With r2SCAN meta-GGA, we obtain for cubic VRuIr₆ (No. 221) a bulk modulus of 352 GPa.
With r2SCAN meta-GGA, we obtain for orthorhombic LiZnInAsP (No. 25) a density of 4.73 g/cm³ and a cohesive energy of 2.83 eV/atom.
With derived from Boltzmann transport at a constant relaxation time (r2SCAN's bands fitted to HSE06's, with spin-orbit coupling), and from Boltzmann transport with scattering in proportion to the density of states (r2SCAN's bands fitted to HSE06's, with spin-orbit coupling), we obtain for monoclinic Sr₂CaGe₂N₂ (No. 11) a Seebeck coefficient without doping at 300 K on which both models agree of -2 μV/K.
With r2SCAN, from the Fermi surface, we obtain for orthorhombic YPdGa₂ (No. 63) a mean plasma frequency of 4.44 eV.
Calculations on monoclinic Cu₆Ge₁₉O₃₂ (No. 10) with r2SCAN meta-GGA yield a formation energy of -1.47 eV per atom.
With r2SCAN+rVV10, we obtain for trigonal BPH₄ (No. 144) a formation energy of -0.16 eV per atom.
Calculations on monoclinic Ag₂CuO₄ (No. 14) with r2SCAN+U yield a largest atomic moment of 0.62 μB, a magnetisation of 0.00 T and a lead of parallel spins over the best other order of -21.6 meV per magnetic atom.
With HSE06 hybrid DFT, we obtain for rhombohedral Cu₂Ge₂Te₃ (No. 166) a calculated least direct gap of 1.16 eV.
Calculations on the (0 0 1) monoclinic Si₂₆BC₂₄N surface (No. 6) with r2SCAN meta-GGA yield a surface energy of 2.49 J/m².
With r2SCAN+rVV10, we obtain for Sr3NiO4 (Pnma) a shear modulus of 45 GPa and a Young's modulus of 118 GPa.
With r2SCAN meta-GGA, we obtain for L10 PtCd a density of 15.01 g/cm³, an energy above competing phases of -56 meV/atom, a cohesive energy of 3.77 eV/atom and a states at Fermi level of 0.26 per eV per atom.
Calculations on orthorhombic ordered GeSb₀.₂₅As₁.₇₅ (No. 26) with r2SCAN+rVV10 yield a volume of 24.6 Å³ per atom.
Calculations on monoclinic As₂Se (No. 12) with rev-vdW-DF2 yield a formation energy of 0.01 eV per atom.
With HSE06, with r2SCAN's spin-orbit correction, we obtain for monoclinic PSe (No. 14) a calculated band gap in the photodiode of 2.89 eV.
With HSE06 hybrid DFT, we obtain for orthorhombic TiTaIrPtGe₂ (No. 26) a formation energy of -0.75 eV per atom.
Calculations on rhombohedral (NO)(PF₆) (No. 146) with the Bethe-Salpeter equation for an X-ray absorption spectrum (on r2SCAN's bands) yield a cross-section at the first peak of the N K edge by the Bethe-Salpeter equation of 17.28 Mb.